Simulation summary

Be3Mn4Si3O12S (P-43n, No. 218), at 600 K / r²SCAN+U / phonon frequency below which 50% of the heat is carried: 56 cm^-1 / phonon frequency below which 90% of the heat is carried: 130 cm^-1
LaCuSe2 (P21/c, No. 14), at 300 K / r²SCAN+rVV10 / phonon frequency below which 50% of the heat is carried: 39 cm^-1 / phonon frequency below which 90% of the heat is carried: 122 cm^-1